formula	symmetry	system	method	result
LaPd2Ga	R-3m	Al substituting for Ga, 1 in 8	HSE06	mean density of states in a window of roughly ±0.4 eV centred on E_F 0.436 states/eV per atom
AgPdCa4	P4/mcc, #124	-	HSEsol	mean density of states in a window of roughly ±0.4 eV centred on E_F 0.559 states/eV per atom
ZnZr4Sb	P4/mcc, #124	-	r2SCAN	mean density of states in a window of roughly ±0.4 eV centred on E_F 0.834 states/eV per atom
In4Pd3NiSr4	Pm, #6	-	PBEsol	mean density of states in a window of roughly ±0.4 eV centred on E_F 0.556 states/eV per atom; mixing energy relative to SrPdIn and SrNiIn in the Pnma structure 0.790 meV atom⁻¹
Zn2CuIrBa4	P-6m2, #187	neutral Cu vacancy (V_{Cu}), 32-atom simulation cell	r2SCAN+SOC	mean density of states in a window of roughly ±0.4 eV centred on E_F 0.800 states/eV per atom
Ni5SbGe2S8	P1, #1	pair in the close arrangement	PBEsol	mean density of states in a window of roughly ±0.4 eV centred on E_F 0.625 states/eV per atom
In7Au2Ba3	C2/m, #12	neutral interstitial B (B_{i}), 36-atom simulation cell	HSE06	mean density of states in a window of roughly ±0.4 eV centred on E_F 0.376 states/eV per atom
ZrHf4C4N	R3m, #160	-	BEEF-vdW	mean density of states in a window of roughly ±0.4 eV centred on E_F 0.155 states/eV per atom
Ga4IrRu2Sr	R-3m, #166	neutral Sr interstitial (Sr_{i}), 32-atom simulation cell	HISS	mean density of states in a window of roughly ±0.4 eV centred on E_F 0.359 states/eV per atom
Ca2Rh2In7Sn	Cm	far pair	optB88-vdW	mean density of states in a window of roughly ±0.4 eV centred on E_F 0.304 states/eV per atom
AlAu	Pnma, #62	Zn incorporated on the Al sublattice (Zn_{Al}), dopant: Zn, 25%	LDA (VWN)	mean density of states in a window of roughly ±0.4 eV centred on E_F 0.234 states/eV per atom
Al3Cu2	P-3m1, #164	Mg incorporated on the Al sublattice (Mg_{Al}) (11-fold site), 1 of 18 replaced	HSE06	mean density of states in a window of roughly ±0.4 eV centred on E_F 0.222 states/eV per atom
NiRh2YSi2	Imma, #74	-	r2SCAN	mean density of states in a window of roughly ±0.4 eV centred on E_F 0.368 states/eV per atom
Cu9YCa2	C2/m, #12	neutral Ca vacancy (V_{Ca}), 36-atom simulation cell	EV93	mean density of states in a window of roughly ±0.4 eV centred on E_F 0.461 states/eV per atom
GaY6Te5	C2/m, #12	La incorporated on the Y sublattice (La_{Y}) (site 1 of 2), 1 of 18 replaced	OFR2	mean density of states in a window of roughly ±0.4 eV centred on E_F 0.444 states/eV per atom
Ca4MgZn3	I4/mmm	-	WC	mean density of states in a window of roughly ±0.4 eV centred on E_F 0.737 states/eV per atom
RuSrGe3	I4mm, #107	-	r2SCAN+SOC	mean density of states in a window of roughly ±0.4 eV centred on E_F 0.520 states/eV per atom
Co5Zr	F-43m, #216	-	PBEsol	mean density of states in a window of roughly ±0.4 eV centred on E_F 1.375 states/eV per atom; DOS spin polarization near E_F -68.03 %; maximum site-projected spin moment 1.655 Bohr magnetons
PtTiSTe3	P3m1, #156	-	LDA	mean density of states in a window of roughly ±0.4 eV centred on E_F 0.680 states/eV per atom; DOS spin polarization near E_F 6.62 %; maximum site-projected spin moment 0.115 Bohr magnetons
Ti2C	Fd-3m	-	mBEEF	mean density of states in a window of roughly ±0.4 eV centred on E_F 0.494 states/eV per atom
NiSbTe	P2_13, #198	-	PBEsol	mean density of states in a window of roughly ±0.4 eV centred on E_F 0.485 states/eV per atom
NbZrHf2S8	Pm, #6	-	HISS+SOC	mean density of states in a window of roughly ±0.4 eV centred on E_F 0.214 states/eV per atom
La3NTeSe	P2_1/m, #11	-	SCAN+rVV10	mean density of states in a window of roughly ±0.4 eV centred on E_F 0.444 states/eV per atom
Sc2AsSe	P6_3/mmc, #194	Bi incorporated on the Sc sublattice (Bi_{Sc}), dopant: Bi, 25%	mBEEF	mean density of states in a window of roughly ±0.4 eV centred on E_F 0.444 states/eV per atom